Calculated properties

Task: estimate the HSE06 result for TmZnAl (No. 194).
Answer: calculated electronic band gap 0.0 eV